Calculated properties

| Formula | Symmetry | Functional | Compression modulus [GPa] |
|---|---|---|---|
| Al2Nb | Pnma, no. 62 | r²SCAN | 139 |
| Sc2SbS | R-3m, no. 166 | r²SCAN | 84 |
| neodymium metaphosphate | C222_1, no. 20 | r²SCAN | 76 |
| Cr3AlMn2Se8 | R-3m, no. 166 | r²SCAN | 74 |